Simulation summary

* aqueous Si-O scission with F⁻ as the etching species (SiF3-OSiH3 cluster for SiO2), 1 M etchant, 3 more waters treated explicitly, associative channel: LC-ωPBE-D3(BJ)/SMD//B3LYP-D4 (remark: this method missed its lab check; the change with temperature is unreliable; rough, as its top isn't a saddle) log10(k_Eyring/s⁻¹) per bond at 80 °C with 1 mol/L etchant 3.7
* the aqueous cleavage of the Si-Cl bond of Si(OH)3-Cl by HF2⁻, 3 further explicit waters, etchant at 1 mol/L, associative path: ωB97M-V/C-PCM//B3LYP-D4 (remark: this method missed its lab check) ΔG_RC relative to isolated reactants (T = 25 °C) 2.0 kJ/mol, Gibbs energy of activation for TS1 measured from the separated reactants (Si-F formation and H transfer, 25 °C) 24.5 kJ/mol, ΔG_IM relative to the sum of the isolated reactants (adduct intermediate, T = 25 °C) -9.7 kJ/mol, ΔG‡(TS2) with respect to the separated reactants for Si–Cl bond scission at 25 °C -10.6 kJ/mol, Gibbs free energy of the product complex relative to the separated reactants at 25 °C -69.7 kJ/mol
* rhombohedral Pb2ZrTiO6 (PZT 50/50) in No. 160, substitutional vanadium on the Zr site: r2SCAN with HSE06 band edges (remark: a further charge may be stable; this method missed its lab check) maximum stable charge state, q_max 1 e, q_min (lowest stable charge state) -2 e
* the gas-phase dissociative ionization e⁻ + GaF3(SMe2) → GaF2(SMe2) + F⁺ + 2 e⁻: ωB97M-V//ωB97X-D3(BJ) (remark: not checked against measurements) E_th (thermochemical, 0 K) 22.91 eV